Calculated properties

gaseous GaMe(dmae), name: (2-dimethylaminoethoxo)(methyl)gallium by ωB97X-D3(BJ) -> distance between the central Ga atom and a coordinating C atom 2.001 Å, gallium–oxygen distance 1.864 Å, gallium–nitrogen distance 2.187 Å, C–Ga–N angle 105 degrees, C–Ga–O angle 112 degrees, N–Ga–O angle 86 degrees
non-crystalline Ta2O5 with 4.7 surface OH groups per square nanometer, reaction O-H* + MoO2Cl2 → O-MoOCl2(OH)* at a full inhibitor layer of aniline (bound by aniline + OH* → C6H6N* + H2O; 3.9 per nm²), less one molecule per cell,, 1.27 nm² cell by r2SCAN+rVV10 (remark: not checked against measurements; one patch of a glass that a learned potential made; the slab has a lower form) -> ΔEr for forming the adsorbed products from the non-interacting reactants -0.85 eV
bare Mo(110), full inhibitor layer of chlorotrimethylsilane (bound by SiMe3Cl → SiC3H9* + Cl*), 1.54 nm² cell, 2.0 molecules per nm² by r2SCAN+rVV10 (remark: its electronic state is in doubt) -> work function Φ 3.57 eV
the gas-phase dissociative electron attachment e⁻ + NiO(OH) → Ni(OH)⁻ + O by CCSD(T)//ωB97X-D3(BJ) (remark: not checked against measurements; a ground state's spin is unsure) -> reaction threshold energy from thermochemistry at 0 K 2.84 eV
Al-terminated θ-CuAl2(110) with a flat, clean surface, cut with its top layer 0.77 Å above the next (Cu) layer, primitive surface cell by PBEsol + Boltzmann transport (remark: the same calculation in r2SCAN missed its lab check on pure metals) -> 1 − p, with p the Fuchs specularity parameter (0 for specular reflection) 0.242, dρ/d(1/t) per surface in the thick-film limit, averaged over transport directions 3.02 μΩ cm nm, resistivity size-effect coefficient per surface, Δρ × t, thick-film limit, transport along [001] 2.04 μΩ cm nm, resistivity size-effect coefficient per surface, Δρ × t, thick-film limit, transport along [1-10] 4.00 μΩ cm nm, pre-relaxation diffuseness 1 - p of electron scattering (0 if perfectly specular) 0.337, (ρ − ρ_bulk)·d per surface of a thick film in the fully diffuse limit 12.49 μΩ cm nm
TaC (tantalum(IV) carbide) (space group Fm-3m, #225), vacancy-assisted W migration, on Ta's site, paired with a vacancy of Ta by RPBE on r2SCAN geometries (remark: the same calculation in r2SCAN missed its lab check) -> activation energy of diffusion at a fixed vacancy concentration 4.73 eV
AlCl2(NH3)⁺ formation from gas-phase AlCl3(NH3) (e⁻ + AlCl3(NH3) → AlCl2(NH3)⁺ + Cl + 2e⁻) by CCSD(T)//ωB97X-D3(BJ) (remark: not checked against measurements) -> reaction threshold energy from thermochemistry at 0 K 11.47 eV
SrPd2Sb2 (space group P4/nmm, #129), r2SCAN structure by HSE06 + Boltzmann transport with a constant relaxation time (remark: the same calculation in r2SCAN missed its lab check on Hall coefficients for a constant mean free path; so anisotropic that a polycrystal's value can lie far from the mean) -> ordinary Hall effect (OHE) coefficient in a weak a-axis magnetic field at 295 K (negative for electrons) 1.15 ×10⁻¹⁰ m³/C, ordinary Hall resistivity per unit field ρH/B at 295 K for weak B along c (negative for electron-like conduction) -1.82 ×10⁻¹⁰ m³/C, ordinary ⟨RH⟩ (295 K, B → 0, orientation average) 0.163 ×10⁻¹⁰ m³/C